Simulation summary

We ran DFT-PBE on ordered Sn₀.₅Ge₀.₅BiSbTe₄ (P2) (remark: doubtful: the cell and its end members may not have kept one structure) and found that its ΔE_mix vs. P2 GeBiSbTe₄ and P2 SnBiSbTe₄ is 2.609 meV/atom.